Simulation summary

Mo(110) (bare) versus β-phase Si3N4(0001) terminated by OH at 6.0 per nm² and NH at 6.0 per nm², initial uptake of Mo(C6H6)2 with no inhibitor, P_prec = 10 Pa by transition-state theory on r2SCAN+rVV10 (no better than guessing on published processes) (remark: this method missed its lab check on sticking probabilities; first steps on ideal surfaces, not a film's selectivity; the limits are for a further step that takes 1 s or no time; the slab has a lower form; this approach missed its lab check on selectivity; uptake on Mo(110) may be too high; uptake on hydroxylated Si3N4 may be too low) → lower bound on log10 of the Mo(110):hydroxylated Si3N4 uptake-rate ratio at 250 °C 13.4, lower bound on log10 of the Mo(110):hydroxylated Si3N4 uptake-rate ratio at 350 °C 11.9, upper bound on log10 of the Mo(110):hydroxylated Si3N4 uptake-rate ratio at 250 °C 16.3, upper bound on log10 of the Mo(110):hydroxylated Si3N4 uptake-rate ratio at 350 °C 16.5